Calculated properties

* amorphous InGaZnO4 (cooled at 3 K/ps), O atom (bonded to 4 In; to 4 In and 1 Zn without the defect; 2.63 Å from the defect) at an O vacancy holding two H (charge 0; as two H on metals; the missing O was bonded to 2 In and 1 Ga; nearest metals Ga at 1.9 Å, In at 2.0 Å, In at 2.5 Å, Zn at 3.1 Å and Ga at 3.4 Å): r2SCAN (remark: such values missed their lab check; a learned potential made the glass) NQCC C_Q for ¹⁷O 3.04 MHz, asymmetry ηQ of the quadrupole coupling tensor 0.58
* amorphous In-Zn mixed oxide with a molar In-to-Zn ratio of 1:3, O atom (bonded to 2 In and 2 Zn; 3.25 Å from the defect) at an O vacancy (charge 0; the missing O was bonded to 2 In and 2 Zn; nearest metals Zn at 1.6 Å, In at 2.0 Å, Zn at 2.2 Å, In at 2.6 Å and Zn at 2.7 Å): HSE06 on r2SCAN geometries (remark: such values missed their lab check; a learned potential made the glass; it may ionize in a larger cell) NQCC C_Q for ¹⁷O 3.26 MHz
* amorphous In₂O₃, O atom (bonded to 5 In at 2.10 to 2.64 Å), defect-free quenched configuration #2: HSE06 on r2SCAN geometries (remark: such values missed their lab check; a learned potential made the glass) NQCC C_Q for ¹⁷O 1.85 MHz
* a-In–Ga–Zn–O with cation ratio In:Ga:Zn = 2:1:2, O atom (bonded to 2 In, 1 Ga and 1 Zn at 1.86 to 2.35 Å), defect-free quenched configuration #4: r2SCAN with semicore states (remark: such values missed their lab check; a learned potential made the glass) NQCC C_Q for ¹⁷O -1.74 MHz
* amorphous In-Ga-Zn oxide (In:Ga:Zn = 2:2:1), O atom (bonded to 1 In, 2 Ga and 1 Zn at 1.98 to 2.29 Å), defect-free, quenched sample 6: r2SCAN (remark: such values missed their lab check; a learned potential made the glass) NQCC C_Q for ¹⁷O -2.46 MHz, asymmetry ηQ of the quadrupole coupling tensor 0.74
* a-In–Ga–Zn–O with cation ratio In:Ga:Zn = 1:2:1, O atom (bonded to 2 In and 1 Ga; to 2 In and 2 Ga without the defect; 3.34 Å from the defect) at an O vacancy (charge +2; the missing O was bonded to 1 In, 2 Ga and 1 Zn; nearest metals Ga at 2.4 Å, Zn at 2.5 Å, In at 2.5 Å, Ga at 2.8 Å and Ga at 3.6 Å): LAK on r2SCAN geometries (remark: such values missed their lab check; a learned potential made the glass) NQCC C_Q for ¹⁷O -1.71 MHz
* amorphous In-Ga oxide (In:Ga = 3:1), O atom (bonded to 3 In; 3.88 Å from the defect) at an O vacancy (charge 0; the missing O was bonded to 4 In; nearest metals In at 1.8 Å, In at 2.2 Å, In at 2.3 Å, In at 2.4 Å and Ga at 3.6 Å): LAK on r2SCAN geometries (remark: such values missed their lab check; a learned potential made the glass; the sign means little, as η is near 1) NQCC C_Q for ¹⁷O -3.50 MHz
* amorphous In-Ga-Zn oxide (In:Ga:Zn = 3:2:1), O atom (bonded to 1 In and 2 Ga at 1.83 to 2.08 Å), defect-free, quenched sample 2: LAK on r2SCAN geometries (remark: such values missed their lab check; a learned potential made the glass) NQCC C_Q for ¹⁷O 4.70 MHz
* a-In–Ga–Zn–O with cation ratio In:Ga:Zn = 1:1:2, O atom (bonded to 2 In and 2 Zn; 3.82 Å from the defect) at interstitial H (charge +1; as a hydroxyl; nearest metals Zn at 2.5 Å, Zn at 2.6 Å, Zn at 2.6 Å, Zn at 2.9 Å and Zn at 3.0 Å): r2SCAN (remark: such values missed their lab check; a learned potential made the glass; includes a lasting rearrangement of the glass) NQCC C_Q for ¹⁷O 1.68 MHz, asymmetry ηQ of the quadrupole coupling tensor 0.59
* amorphous In-Zn mixed oxide with a molar In-to-Zn ratio of 2:1, O atom (bonded to 3 In and 1 Zn; 3.39 Å from the defect) at interstitial H (charge +1; as a hydroxyl; nearest metals Zn at 2.7 Å, In at 2.7 Å, In at 2.9 Å, Zn at 3.0 Å and In at 3.2 Å): HSE06 on r2SCAN geometries (remark: such values missed their lab check; a learned potential made the glass) NQCC C_Q for ¹⁷O -1.55 MHz
* a-In–Ga–Zn–O with cation ratio In:Ga:Zn = 2:3:1, O atom (bonded to 2 In and 1 Ga at 1.84 to 2.10 Å), defect-free quenched configuration #2: HSE06 on r2SCAN geometries (remark: such values missed their lab check; a learned potential made the glass) NQCC C_Q for ¹⁷O 5.17 MHz
* a-In–Ga–Zn–O with cation ratio In:Ga:Zn = 5:1:3, O atom (bonded to 3 In and 1 Zn; 2.72 Å from the defect) at an O vacancy (charge 0; the missing O was bonded to 2 In, 1 Ga and 1 Zn; nearest metals In at 1.6 Å, In at 2.0 Å, Zn at 2.5 Å, Ga at 2.8 Å and Zn at 3.6 Å): HSE06 on r2SCAN geometries (remark: such values missed their lab check; a learned potential made the glass) NQCC C_Q for ¹⁷O -2.36 MHz
* amorphous In-Ga-Zn oxide (In:Ga:Zn = 1:3:6), O atom (bonded to 1 In and 3 Zn at 1.92 to 2.14 Å), defect-free, quenched sample 3: LAK on r2SCAN geometries (remark: such values missed their lab check; a learned potential made the glass) NQCC C_Q for ¹⁷O -1.67 MHz
* a-In–Ga–Zn–O with cation ratio In:Ga:Zn = 1:3:2, O atom (bonded to 1 In, 1 Ga and 1 Zn; 3.51 Å from the defect) at interstitial H (charge +1; as a hydroxyl; nearest metals Ga at 2.5 Å, Ga at 2.6 Å, In at 2.9 Å, In at 3.3 Å and Zn at 3.5 Å): r2SCAN (remark: such values missed their lab check; a learned potential made the glass) NQCC C_Q for ¹⁷O 4.64 MHz, asymmetry ηQ of the quadrupole coupling tensor 0.63
* amorphous Ga-Zn mixed oxide with a molar Ga-to-Zn ratio of 5:1, O atom (bonded to 2 Ga and 1 Zn at 1.86 to 1.92 Å), defect-free quenched configuration #2: LAK on r2SCAN geometries (remark: such values missed their lab check; a learned potential made the glass) NQCC C_Q for ¹⁷O 4.46 MHz
* a-In–Ga–Zn–O with cation ratio In:Ga:Zn = 2:1:1, O atom (bonded to 1 In, 1 Ga and 2 Zn; 2.87 Å from the defect) at an O vacancy holding two H (charge +2; as one H on metal and a hydroxyl; the missing O was bonded to 1 In, 1 Ga and 1 Zn; nearest metals Ga at 1.8 Å, Zn at 2.1 Å, In at 2.1 Å, Ga at 3.0 Å and Zn at 3.6 Å): LAK on r2SCAN geometries (remark: such values missed their lab check; a learned potential made the glass; includes a lasting rearrangement of the glass) NQCC C_Q for ¹⁷O 2.56 MHz
* amorphous In-Zn mixed oxide with a molar In-to-Zn ratio of 1:5, O atom (bonded to 2 In and 2 Zn; 3.49 Å from the defect) at an O vacancy (charge +2; the missing O was bonded to 4 Zn; nearest metals Zn at 1.7 Å, Zn at 2.1 Å, Zn at 2.9 Å, Zn at 2.9 Å and Zn at 3.0 Å): r2SCAN (remark: such values missed their lab check; a learned potential made the glass) NQCC C_Q for ¹⁷O 1.97 MHz, asymmetry ηQ of the quadrupole coupling tensor 0.62
* amorphous In-Ga-Zn oxide (In:Ga:Zn = 4:2:3), O atom (bonded to 2 In, 1 Ga and 1 Zn; 3.84 Å from the defect) at interstitial H (charge -1; as H on metal; nearest metals In at 1.7 Å, In at 2.1 Å, Zn at 2.9 Å, Ga at 3.0 Å and In at 3.1 Å): LAK on r2SCAN geometries (remark: such values missed their lab check; a learned potential made the glass; usually not the lowest form at this charge) NQCC C_Q for ¹⁷O 2.43 MHz
* amorphous Ga-Zn oxide (Ga:Zn = 2:1), O atom (bonded to 2 Ga and 1 Zn; 2.79 Å from the defect) at an O vacancy holding two H (charge 0; as two H on metals; the missing O was bonded to 3 Ga; nearest metals Ga at 1.6 Å, Ga at 2.2 Å, Ga at 3.1 Å, Zn at 3.2 Å and Ga at 3.3 Å): r2SCAN (remark: such values missed their lab check; a learned potential made the glass) NQCC C_Q for ¹⁷O 4.85 MHz, asymmetry ηQ of the quadrupole coupling tensor 0.11
* a-In–Ga–Zn–O with cation ratio In:Ga:Zn = 2:1:3, O atom (bonded to 3 In and 1 Zn at 2.06 to 2.43 Å), defect-free quenched configuration #1: LAK on r2SCAN geometries (remark: such values missed their lab check; a learned potential made the glass) NQCC C_Q for ¹⁷O 4.93 MHz
* a-In–Ga–Zn–O with cation ratio In:Ga:Zn = 4:1:1, O atom (bonded to 1 In and 2 Ga; 3.94 Å from the defect) at an O vacancy (charge +2; the missing O was bonded to 2 In and 2 Zn; nearest metals In at 2.0 Å, Zn at 2.4 Å, In at 2.7 Å, Zn at 2.8 Å and In at 3.4 Å): r2SCAN (remark: such values missed their lab check; a learned potential made the glass; includes a lasting rearrangement of the glass) NQCC C_Q for ¹⁷O 4.91 MHz, asymmetry ηQ of the quadrupole coupling tensor 0.79
* a-In–Ga–Zn–O with cation ratio In:Ga:Zn = 3:1:2, O atom (bonded to 2 In and 1 Zn; 3.31 Å from the defect) at interstitial H (charge -1; as a hydroxyl; nearest metals Ga at 2.4 Å, In at 2.6 Å, In at 2.7 Å, Zn at 3.3 Å and In at 3.6 Å): HSE06 on r2SCAN geometries (remark: such values missed their lab check; a learned potential made the glass; it may ionize in a larger cell; metals trap two of the electrons, and in HSE06 such forms are almost never as stable as charge +1) NQCC C_Q for ¹⁷O 4.49 MHz
* amorphous In-Ga-Zn oxide (In:Ga:Zn = 5:1:6), O atom (bonded to 1 In and 3 Zn; 3.10 Å from the defect) at an O vacancy holding one H (charge +1; as H on metal; the missing O was bonded to 2 In and 2 Zn; nearest metals Zn at 2.2 Å, In at 2.2 Å, Zn at 2.6 Å, Zn at 2.6 Å and In at 2.7 Å): LAK on r2SCAN geometries (remark: such values missed their lab check; a learned potential made the glass) NQCC C_Q for ¹⁷O -2.41 MHz
* amorphous Ga-Zn mixed oxide with a molar Ga-to-Zn ratio of 1:5, O atom (bonded to 4 Zn at 1.95 to 2.00 Å), defect-free quenched configuration #2: r2SCAN (remark: such values missed their lab check; a learned potential made the glass; the sign means little, as η is near 1) NQCC C_Q for ¹⁷O -1.80 MHz, asymmetry ηQ of the quadrupole coupling tensor 0.94
* amorphous In-Zn oxide (In:Zn = 1:1), O atom (bonded to 1 In and 3 Zn; 2.59 Å from the defect) at an O vacancy holding one H (charge +1; as H on metal; the missing O was bonded to 1 In and 3 Zn; nearest metals Zn at 1.7 Å, In at 2.2 Å, Zn at 2.4 Å, Zn at 2.5 Å and In at 3.3 Å): HSE06 on r2SCAN geometries (remark: such values missed their lab check; a learned potential made the glass) NQCC C_Q for ¹⁷O -3.68 MHz